formula & symmetry & theory & result \\
\hline
Nb$_2$Ti$_7$Si$_2$C$_8$ & No. 164 & r2SCAN meta-GGA & formation energy -0.8 eV atom⁻¹ \\
ZrLu$_2$CaSeS$_5$ & No. 1 & DD-r²SCANH with spin-orbit coupling & lowest direct band-to-band transition energy minus band gap in DD-r2SCANH 0.10 eV \\
Th$_2$La$_4$Cs$_2$Ge$_5$Se$_7$ & No. 1 & DFT (PBEsol) & average volume per atom 31 Å³/atom \\
ZrLaAs & No. 129 & r2SCAN meta-GGA & K$_0$ 76 GPa \\